First-principles data

crystal & symmetry & system & theory & remark & result \\
\hline
2×1-reconstructed Si(100) slab with both atoms of every dimer singly H-terminated & - & C atom (in C2H6Ga; bonded to 3 H and Ga; one of 2 alike) of reacted GaMe3 (split into C2H6Ga (on Si) and CH3 (on Si)), coverage 0.85 per nm² & HSE06 ΔSCF on r2SCAN+rVV10 geometries & not checked against measurements; other products may be lower & shift in carbon 1s binding energy from that of carbon bonded to 3 H and Ga in trimethylgallium vapour -1.01 eV \\
RuAl(110) (clean surface) & - & C atom (in C2CoNO3; bonded to O and Co, and to 2 Ru and Al of the surface) of reacted Co(CO)3(NO) (split into C2CoNO3 (on Al and Ru) and CO (on Ru)), coverage 1.00 per nm² & r2SCAN ΔSCF on r2SCAN+rVV10 geometries & not checked against measurements; other products may be lower & carbon 1s binding energy plus the work function of the adsorbate-free surface, relative to the 1s binding energy of carbon bonded to oxygen and cobalt in Co(CO)$_3$(NO) vapor -3.83 eV; initial-state part of the C 1s shift (relative to C bonded to O and Co in gaseous Co(CO)3(NO), after adding the adsorbate-free surface's work function) -0.33 eV; final-state (screening) part of the C 1s shift (relative to C bonded to O and Co in gaseous Co(CO)3(NO), after adding the adsorbate-free surface's work function) -3.50 eV \\
clean (0001) surface of ruthenium & - & C atom (in C2H5; bonded to 2 H and C, and to 3 Ru of the surface) of the adsorbed product of the step ZnEt2 → ZnEt* + Et*, coverage 0.99 per nm² & PBEsol ΔSCF on r2SCAN+rVV10 geometries & not checked against measurements; the product may have lower forms & C 1s CLS (reference: C bonded to 3 H and C in gas-phase Et2Zn, work function φ of the adsorbate-free surface added) -0.71 eV \\
dried amorphous SiO$_2$ surface with strained, exposed Si and a free OH density of 1.4 nm⁻² & - & C atom (in C4H10N; bonded to 2 H, N and C; one of 2 alike) of reacted SiH2(NEt2)2 (split into C4H12NSi (on O) and C4H10N (on Si)), coverage 0.69 per nm² & HSE06 ΔSCF on r2SCAN+rVV10 geometries & not checked against measurements; one small patch, and a learned potential made the glass; the surface is metastable, as it has a lower form; other products may be lower & core-level C 1s binding-energy shift (relative to C bonded to 2 H, N and C in gaseous SiH2(NEt2)2) 0.03 eV \\
half-monolayer (2×1) phase of O in triply coordinated sites on Mo(110) & - & C atom (in C2H6Ga; bonded to 3 H and Ga; one of 2 alike) of reacted GaMe3 (split into C2H6Ga (on O) and CH3 (on Mo)), coverage 0.89 per nm² & r2SCAN ΔSCF on r2SCAN+rVV10 geometries & not checked against measurements; other products may be lower & work-function-corrected C 1s BE shift (adsorbate-free surface Φ added) relative to C coordinated to 3 H and one Ga in trimethylgallium (TMG) vapor -0.58 eV; initial-state part of the C 1s shift (relative to C bonded to 3 H and Ga in gaseous GaMe3, after adding the adsorbate-free surface's work function) 1.26 eV; final-state (screening) part of the C 1s shift (relative to C bonded to 3 H and Ga in gaseous GaMe3, after adding the adsorbate-free surface's work function) -1.84 eV \\
hydroxylated α-Al$_2$O$_3$(0001) surface with 15.3 bridging OH groups per nm² & - & C atom (in C2H6AlO3; bonded to 2 H, O and Al) of the adsorbed product of the step O-AlMe2* + O3 → O-AlMe(CH2-OOOH)* (earlier: AlMe3 monomer binds at O-H and loses Me as CH4), coverage 0.73 per nm² & PBEsol ΔSCF on r2SCAN+rVV10 geometries & not checked against measurements; the product may have lower forms & C 1s CLS (reference: C bonded to 3 H and Al in TMAl gas) -0.61 eV \\
fluorinated monoclinic HfO$_2$($\bar{1}$11) surface (18.3 F/nm²) & - & C atom (bonded to 2 H, C and S) of intact adsorbed EtSH, coverage 0.76 per nm² & HSE06 ΔSCF on r2SCAN+rVV10 geometries & not checked against measurements; the surface is metastable, as it has a lower form; a bond of the surface opens & core-level C 1s binding-energy shift (relative to C bonded to 2 H, C and S in gaseous EtSH) 0.03 eV \\
clean (111) surface of iridium & - & C atom (bonded to H, 2 C and Pt) of intact adsorbed Pt(MeCp)Me3, coverage 0.98 per nm² & PBEsol ΔSCF on r2SCAN+rVV10 geometries & not checked against measurements & core-level C 1s binding-energy shift (relative to C bonded to H, 2 C and Pt in gaseous Pt(MeCp)Me3, 1.43, 1.43 and 2.33 Å from its heavy neighbours, after adding the adsorbate-free surface's work function) -0.36 eV \\
clean (0001) surface of cobalt & - & C atom (bonded to 3 H and C) of intact adsorbed EtOH, coverage 1.19 per nm² & PBEsol ΔSCF on r2SCAN+rVV10 geometries & not checked against measurements; the hole is probably overscreened in this small cell & core-level C 1s binding-energy shift (relative to C bonded to 3 H and C in gaseous EtOH, after adding the adsorbate-free surface's work function) -0.71 eV \\
SiO$_2$/4H-SiC (polar faces, model 4) & - & C atom (bonded to 1 C at 1.52 Å and 3 Si at 1.95 to 2.01 Å; 1.5 Å from the defect's centre; 1.3 Å into the 4H-SiC from the interface at the Si face (0001) of 4H-SiC) at a C dangling bond (backed by three C, a C on a Si site of the top layer) (charge +1; 1.2 Å into the 4H-SiC from the interface at the Si face (0001) of 4H-SiC) in a stack & PBEsol ΔSCF on HSE06 geometries & atoms' shifts narrowly missed their lab check; one small model of the interface & C 1s CLS vs. the mean BE inside defect-free 4H-SiC 1.56 eV; initial-state contribution to the C 1s core-level shift relative to the mean line position inside defect-free 4H-SiC 1.60 eV; screening contribution to the C 1s binding-energy shift, referenced to the average peak position inside the 4H-SiC without the defect -0.04 eV \\
distorted form of the adsorbate-free c-TaN(100) surface & - & C atom (bonded to 3 H and Si; one of 4 alike) of intact adsorbed SiMe3(NHSiMe3), coverage 0.65 per nm² & PBEsol ΔSCF on r2SCAN+rVV10 geometries & not checked against measurements; the thin slab distorts; the surface is metastable, as it has a lower form; the slab is probably too thin, so it may be 0.4 eV off; at best metastable, as a reacted form is lower; the hole is probably overscreened in this small cell & core-level C 1s binding-energy shift (relative to C bonded to 3 H and Si in gaseous SiMe3(NHSiMe3), after adding the adsorbate-free surface's work function) -0.43 eV \\
β-Si$_3$N$_4$ & P6$_3$/m & P–C defect pair (PSi–CN), charge 0, on the N site with 3 Si at 1.73 to 1.74 Å, atom: C with 1 P at 1.66 Å and 2 Si at 1.77 to 1.78 Å, part of the defect & HSE06 ΔSCF on r2SCAN geometries & such values missed their lab check & C 1s core-level binding energy shift relative to substitutional C on the Si site in charge state 0 -7.60 eV \\
bare Rh(111) & - & C atom (bonded to N and 2 C, and to Rh of the surface; one of 2 alike) of intact adsorbed benzotriazole, coverage 1.01 per nm² & r2SCAN ΔSCF on r2SCAN+rVV10 geometries & not checked against measurements & core-level C 1s binding-energy shift (relative to C bonded to N and 2 C in gaseous benzotriazole, 1.38, 1.40 and 1.41 Å from its heavy neighbours, after adding the adsorbate-free surface's work function) -0.70 eV; initial-state part of the C 1s shift (relative to C bonded to N and 2 C in gaseous benzotriazole, 1.38, 1.40 and 1.41 Å from its heavy neighbours, after adding the adsorbate-free surface's work function) 2.15 eV; final-state (screening) part of the C 1s shift (relative to C bonded to N and 2 C in gaseous benzotriazole, 1.38, 1.40 and 1.41 Å from its heavy neighbours, after adding the adsorbate-free surface's work function) -2.85 eV \\
clean a-InGaZnO$_4$ slab & - & C atom (in C2H8NSi; bonded to 3 H and N; C-N 1.50 Å) of reacted SiH3(NMe2) (split into C2H8NSi (on O and Zn) and H (on Ga)), coverage 0.86 per nm² & PBEsol ΔSCF on r2SCAN+rVV10 geometries & not checked against measurements; one small patch, and a learned potential made the glass; other products may be lower & core-level C 1s binding-energy shift (relative to C bonded to 3 H and N in gaseous SiH3(NMe2)) 0.20 eV \\
baddeleyite (ZrO$_2$) & - & F–C defect pair (FO–CO), charge -1, on the O site with 4 Zr at 2.15 to 2.27 Å and the O site with 3 Zr at 2.05 to 2.16 Å, atom: C with 4 Zr at 2.12 to 2.16 Å, 1 F at 2.61 Å and 2 O at 2.70 to 2.74 Å, part of the defect & r2SCAN ΔSCF & such values missed their lab check; less sure, as charge may have moved towards the hole & C 1s core-level shift with respect to the carbon interstitial in the +4 charge state -11.71 eV; final-state component of the C 1s CLS (vs. C_i with q = +4) -1.61 eV \\